Calculated properties

formula & space group & case & theory & result \\
\hline
MoPt2 & Immm & at 8 GPa & TM & density of states within about 0.2 eV of the Fermi energy 0.586 states/eV per atom; average electron speed at the Fermi level 5.545 10⁵ m/s \\
rhombohedral Ge$_{2}$SiC & R3m, #160 & - & WC & calculated E$_{gap}$ 0.00 eV \\